| Compound | Space group | Functional | Result |
|---|---|---|---|
| Sr2Pd5AuGa2 | P4mm, no. 99 | r2SCAN meta-GGA | ρ 8.640 g/cm3; ⟨d_NN⟩ 2.607 Å; cell length a 6.062 Å; lattice constant c 5.458 Å; mean nearest-neighbour distance of Au 2.475 Å; mean nearest-neighbour distance of Pd 2.476 Å |
| CdGeAsP | I212121 | r2SCAN meta-GGA | ρ 5.067 g/cm3; ⟨d_NN⟩ 2.429 Å; cell length a 5.826 Å; unit-cell parameter b 5.907 Å; lattice constant c 11.08 Å; average distance from P to its 4 nearest neighbors 2.466 Å |
| Al6Sb5As | P-62m, no. 189 | r2SCAN meta-GGA | ρ 5.197 g/cm3; ⟨d_NN⟩ 2.734 Å; cell length a 7.051 Å; lattice constant c 6.274 Å; average distance from As to its 6 nearest neighbors 2.662 Å; average distance from Sb to its 6 nearest neighbors 2.864 Å |
| Ag6AsPSe8 | Pm, no. 6 | r2SCAN meta-GGA | ρ 5.793 g/cm3; ⟨d_NN⟩ 2.412 Å; cell length a 6.711 Å; unit-cell parameter b 8.021 Å; lattice constant c 7.375 Å; lattice angle β of the conventional cell 90.00 deg |